formula; space group; case; theory; adsorption energy of CO in the RPA [eV]
(0001)-oriented TiCrC2 surface; P63/mmc, no. 194; -; RPA, on RPBE's structures; -1.95
(011)-oriented SrNiIr surface; Imma, no. 74; -; RPA, on RPBE's structures; -2.59
(111)-oriented Pt5ZnAl2 surface; Cmmm, no. 65; -; RPA, on RPBE's structures; -1.45
(100)-oriented Ti6PdGaN2 surface; Fm-3m, no. 225; -; RPA, on RPBE's structures; -2.43
Ba5Ta4O15; P-3m1; (0001) surface, sites: 1; the study of adsorption in the RPA (on RPBE's orbitals and r²SCAN's structures); -0.23
HoRh6GeSi3; P-6m2; (0001) surface, sites: 2; RPA, on RPBE's structures; -2.19
Sm2Ir2Cd; Immm; (112) surface; RPA, on RPBE's structures; -1.43
D022 TiAl3; I4/mmm; (112) surface, sites: 2; RPA, on RPBE's structures; -1.12